First-principles data

vdW-DF-cx predicts that LiMg (R-3m) has a D(E) averaged from about 0.2 eV below to about 0.2 eV above E_F of 0.407 states/eV per atom and an avg. Fermi velocity v_F of 9.043 10⁵ m/s.

DFT-PBEsol predicts that Ag2Te (I4/mmm) has a relative energy vs. the P21/c polymorph of 71.55 meV atom⁻¹.